Calculated properties

When polar orthorhombic (Pca21) ZrO2 with Y on 3.12% of the cation sites and Ta on 3.12% of the cation sites (stress-free, one quasi-random Zr30YTaO64 cell) is calculated with r²SCAN+rVV10, the ⟨ε^S⟩, static relative permittivity is 25.2, the clamped static relative permittivity along a (long axis) is 21.6, the constant-strain static dielectric constant, b-axis component is 27.2 and the ε_cc(0) at fixed strain, c being the polar axis is 26.9.

We ran DFT-LDA on La/Ta co-substituted HfO2 (monoclinic, P21/c) with cation fractions of 6.25% and 6.25%, respectively (in-plane lattice fixed to the polar phase's (001) plane at +2% biaxial strain, most stable orientation of this phase, one Hf28La2Ta2O64 special quasirandom structure) (remark: not checked against measurements) and found that its ⟨ε^S⟩, static relative permittivity is 19.1, its static out-of-plane κ at fixed strain, long and twofold axes in the film plane is 22.1, its orientationally averaged ε_∞ is 5.03, its lowest principal low-frequency permittivity at constant strain, electronic plus ionic is 15.6, its intermediate principal component of the static permittivity tensor (clamped) is 19.2 and its largest principal static relative permittivity ε^S is 22.3.

We ran DFT-LDA on polar orthorhombic ZrO2 whose cation sites are 3.12% Gd and 3.12% Sc, with 1.56% of the O sites vacant to compensate (stress-free, Zr30GdScO63 SQS supercell, one configuration) and found that its ⟨ε^S⟩, static relative permittivity is 24.6, its clamped static relative permittivity along a (long axis) is 21.0, its constant-strain static dielectric constant, b-axis component is 26.2 and its ε_cc(0) at fixed strain, c being the polar axis is 26.6.

When polar orthorhombic (Pca21) HfO2 with Mg on 6.25% of the cation sites and compensating vacancies on 3.12% of the O sites ((001)-oriented film at +2% biaxial strain, single Hf30Mg2O62 special quasirandom structure) is calculated with r2SCAN meta-GGA (remark: not checked against measurements), the ⟨ε^S⟩, static relative permittivity is 23.5, the κ along the surface normal of the film (static, fixed strain) is 24.5, the orientationally averaged ε_∞ is 4.55, the clamped static relative permittivity along a (long axis) is 20.1, the constant-strain static dielectric constant, b-axis component is 25.8 and the ε_cc(0) at fixed strain, c being the polar axis is 24.5.

When polar orthorhombic (Pca21) ZrO2 with In on 6.25% of the cation sites and compensating vacancies on 1.56% of the O sites ((111)-oriented film at -2% biaxial strain, single Zr30In2O63 special quasirandom structure) is calculated with r2SCAN meta-GGA (remark: not checked against measurements), the ⟨ε^S⟩, static relative permittivity is 24.6, the κ along the surface normal of the film (static, fixed strain) is 25.8, the orientationally averaged ε_∞ is 4.98, the clamped static relative permittivity along a (long axis) is 20.4, the constant-strain static dielectric constant, b-axis component is 25.2 and the ε_cc(0) at fixed strain, c being the polar axis is 28.3.

When polar orthorhombic (Pca21) HfO2 with In on 6.25% of the cation sites and compensating vacancies on 1.56% of the O sites ((001)-oriented film at -2% biaxial strain, single Hf30In2O63 special quasirandom structure) is calculated with DFT (PBEsol) (remark: not checked against measurements), the ⟨ε^S⟩, static relative permittivity is 20.6, the κ along the surface normal of the film (static, fixed strain) is 21.8, the orientationally averaged ε_∞ is 5.11, the clamped static relative permittivity along a (long axis) is 18.2, the constant-strain static dielectric constant, b-axis component is 21.6 and the ε_cc(0) at fixed strain, c being the polar axis is 21.8.

We ran DFT (PBEsol) on Sr-doped tetragonal (P42/nmc) HfO2 with Sr on 3.12% of cation sites and compensating vacancies on 1.56% of O sites (in-plane lattice fixed to the polar phase's (001) plane at -2% biaxial strain, most stable orientation of this phase, one Hf31SrO63 special quasirandom structure) (remark: the same calculation in r2SCAN+rVV10 missed its lab check; the tetragonal cell is distorted, and is tetragonal only on average; linear only in small fields) and found that its ⟨ε^S⟩, static relative permittivity is 32.4, its strain-clamped static relative permittivity normal to the film, fourfold axis perpendicular to the film normal is 41.0, its lowest principal low-frequency permittivity at constant strain, electronic plus ionic is 25.1, its intermediate principal component of the static permittivity tensor (clamped) is 29.0 and its largest principal static relative permittivity ε^S is 43.1.

When polar orthorhombic (Pca21) Hf0.5Zr0.5O2 with B on 6.25% of the cation sites and compensating vacancies on 1.56% of the O sites (stress-free, Hf15Zr15B2O63 SQS supercell, one configuration) is calculated with HSE06 hybrid DFT, the ⟨ε^S⟩, static relative permittivity is 22.7, the clamped static relative permittivity along a (long axis) is 18.7, the constant-strain static dielectric constant, b-axis component is 23.6 and the ε_cc(0) at fixed strain, c being the polar axis is 25.9.